Within HSE06 hybrid DFT, Ca6N3IF2 [P-3m1] is found to have a calculated lowest direct bandgap of 2.70 eV, a calculated electronic band gap E$_{g}$ with SOC included of 2.33 eV and a calculated direct band gap with SOC of 2.33 eV.
α-NiMoO4 [C2/m] was studied in r²SCAN+U shifted to the HSE06 gap, where its refractive index at 51° from [001] at a wavelength of 589 nm equals 2.29, its refractive index along the b axis at 589 nm equals 2.30 and its refractive index n at 27° from [100] (λ = 589 nm) equals 2.31.
C$_{6}$H$_{10}$N$_{4}$O$_{8}$S$_{2}$Zn [P$\bar{1}$] was studied in r²SCAN+rVV10, where its C$_{24}$ equals 1.9 GPa, its C$_{25}$ equals 1.3 GPa, its C$_{26}$ equals 7.7 GPa, its C$_{34}$ equals 13.1 GPa, its C$_{35}$ equals 1.4 GPa and its C$_{36}$ equals -1.1 GPa.
Within r2SCAN meta-GGA, AgBi$_{2}$Se$_{3}$F [P2$_{1}$/m] is found to have a formation energy of -0.73 eV per atom.
Within r2SCAN meta-GGA, ZnTiO$_{3}$ [P$\bar{1}$] is found to have an electron band mass of 3.90 m_e.
CaAg$_{2}$CuF$_{6}$ [P2$_{1}$/c] was studied in HSE06 hybrid DFT, where its calculated VBM–CBM gap equals 3.97 eV.
Hf$_{3}$ZrC$_{2}$Sb$_{2}$ [P3m1] was studied in r2SCAN meta-GGA, where its C$_{11}$ equals 196 GPa, its C$_{12}$ equals 133 GPa, its C$_{13}$ equals 109 GPa, its C$_{33}$ equals 263 GPa, its C$_{44}$ equals 113 GPa and its C$_{14}$ equals -0.5 GPa.
C$_{5}$H$_{8}$N$_{6}$O [P$\bar{1}$] was studied in r²SCAN+rVV10, where its formation energy equals -0.27 eV per atom.
Sr$_{2}$ZrPt$_{7}$Ge$_{3}$ [I$\bar{4}$m2] was studied in r2SCAN meta-GGA, where its Ge 4p orbital occupancy per atom equals 3.1 and its occupied Ge 4p band centre relative to E$_{F}$ equals -3.67 eV.
Within HSE06 hybrid DFT, Cd5(PO4)3Cl [P63/m] is found to have a calculated VBM–CBM gap of 3.96 eV.
Sr2CoWO6 [P-1] was studied in r²SCAN+U, where its C$_{45}$ equals -21.5 GPa, its C$_{46}$ equals -3.1 GPa and its C$_{56}$ equals 4.4 GPa.
Within r²SCAN+rVV10, PuBr$_{3}$F [P1] is found to have an electron mass 14° off the [110] direction of 34 m_e.
Within r2SCAN meta-GGA, LaPt$_{3}$B [P4mm] is found to have an ε″ (interband, 3 eV) of 15 and an ε″ (interband, 5 eV) of 8.0.
Within r2SCAN meta-GGA, Mg$_{5}$Ru [C2/m] is found to have an ε″ (interband, 3 eV) of 15 and an ε″ (interband, 5 eV) of 3.4.
Within HSE06 hybrid DFT, KScS$_{4}$ [P4/nbm] is found to have a calculated lowest direct bandgap of 1.93 eV and a calculated electronic band gap E$_{g}$ with SOC included of 1.57 eV.
Sr2NiRh3Ga4 [P-4m2] was studied in r2SCAN meta-GGA, where its (ρλ)_max (worst transport axis) equals 28.1 ×10⁻¹⁶ Ω m².